crystal & system & functional & remark & result & measured \\
\hline
coincidence interface of Ru(0001) with two sheets of graphene & graphene strained by -1% and -1% to fit a 13:16 surface-cell match at 13.9° rotation & r²SCAN & this method missed its lab check; an idealized interface; a lower structure may exist & work of adhesion of the interface 0.11 J/m² & - \\
L21 AgAuZn₂ & - & RPBE & - & lattice parameter a 6.441 Å & a = 6.296 Å (L2_1 Cu2MnAl type, slow cooled to room temperature) \\
reaction Sc(Me-amd)* → Sc* + Me-amd* on Al/Sc-terminated Al3Sc(111) & Me-amd: N,N'-dimethylacetamidinate & RPBE//rev-vdW-DF2 & - & activation energy (Ea) relative to the adsorbed reactant state 2.11 eV & - \\
HCl adsorbed on Si-terminated CoSi2(111) & - & rev-vdW-DF2 & this method missed its lab check & E_ads (negative if bound) -0.22 eV & - \\